Calculated properties

loss of one Cl atom from adsorbed RhCl(CO)2 to the Rh(111) surface, leaving Rh(CO)2* and Cl*, at a hydrogen precoverage of 6.0 atoms per nm², surface cell area 1.01 nm² | r2SCAN+rVV10//rev-vdW-DF2 (remark: the same calculation in rev-vdW-DF2 missed its lab check on clean surfaces' barriers; the slab's lower magnetic state isn't used; the top lies below the separated reactants or products) | E_a from the adsorbed reactant -0.01 eV | E_a,app (from the gas-phase reactant) -3.91 eV | ΔΔE_TS (covered − clean, each vs. gas phase) -0.03 eV
loss of one H atom from adsorbed CH2C(N)CHO to the Cu(111) surface, leaving CH2C(N)CO* and H* | rev-vdW-DF2 (remark: this method missed its lab check) | E_a from the adsorbed reactant 1.25 eV
the reaction SiFI3* → SiFI2* + I* on Si-terminated NbSi2(10-12) | r2SCAN+rVV10//rev-vdW-DF2 (remark: the same calculation in rev-vdW-DF2 missed its lab check) | E_a from the adsorbed reactant 0.28 eV | E_a,app (from the gas-phase reactant) -0.46 eV
Al(N(CH3)2)2Cl* → Al(N(CH3)2)Cl* + N(CH3)2* on the Al-terminated RuAl(100) surface | RPBE//rev-vdW-DF2 | E_a from the adsorbed reactant 0.86 eV | E_a,app (from the gas-phase reactant) -0.73 eV
reaction Cu(hfac)(vtms)* → Cu(vtms)* + hfac* on Al-terminated θ-CuAl2(001) precovered with 15.9 Al per nm², 1.83 nm² cell, hfac: hexafluoroacetylacetonate, vtms: vinyltrimethylsilane, SiC5H12 | optB88-vdW//rev-vdW-DF2 (remark: the same calculation in rev-vdW-DF2 missed its lab check on clean surfaces' barriers; the surface itself rearranges; a bond is so stretched that an adsorbate may be little more than its pieces; an adsorbed state may be short-lived; it may split as it lands; the saddle has no imaginary mode on a rigid slab) | E_a from the adsorbed reactant 0.07 eV
cyclo[CCHCH(O)CHCH](ads) → CHCH(O)CHCHC(ads) on W(110) | rev-vdW-DF2 (remark: this method missed its lab check) | E_a from the adsorbed reactant 0.44 eV
surface reaction HCHO_ads → CH2_ads + O_ads on CoSi(100), Co/Si termination | rev-vdW-DF2 (remark: this method missed its lab check) | E_a from the adsorbed reactant 0.67 eV | E_a,app (from the gas-phase reactant) -0.81 eV
*CH2CH → *CH2C + *H on Al3Ti(110) (Al-terminated) | r2SCAN+rVV10//rev-vdW-DF2 (remark: the same calculation in rev-vdW-DF2 missed its lab check) | E_a from the adsorbed reactant 0.50 eV
loss of one H atom from adsorbed CH3N(C)CH2CNCH2 to the Ni(111) surface, leaving CH3N(C)CH2CNCH* and H* | r2SCAN+rVV10//rev-vdW-DF2 (remark: the same calculation in rev-vdW-DF2 missed its lab check) | E_a from the adsorbed reactant 0.44 eV
reaction Ru(C6H6)(chd)* → Ru(cyclo[CCHCHCHCHCH])(chd)* + H* on Ru(0001) precovered with 7.5 O per nm², 1.59 nm² cell, chd: 1,3-cyclohexadiene | optB88-vdW//rev-vdW-DF2 (remark: the same calculation in rev-vdW-DF2 missed its lab check on clean surfaces' barriers; the barrier may be too high, as the path starts above the reactants' lowest state) | E_a from the adsorbed reactant 0.88 eV | ΔΔE_TS (covered − clean, each vs. gas phase) 0.47 eV
surface reaction CH3NCH_ads → CH3NC_ads + H_ads on IrAl(110), Al/Ir termination | optB88-vdW//rev-vdW-DF2 (remark: the same calculation in rev-vdW-DF2 missed its lab check) | E_a from the adsorbed reactant 1.15 eV
bond scission in Ta(CH3)3(NH3)Cl2* to give Ta(CH3)2(NH3)Cl2* and CH3* on the N-terminated ε-TaN(10-11) slab | r2SCAN+rVV10//rev-vdW-DF2 (remark: the same calculation in rev-vdW-DF2 missed its lab check; the barrier may be far too high, as the path may not begin at the reactant's lowest pose) | E_a from the adsorbed reactant 0.66 eV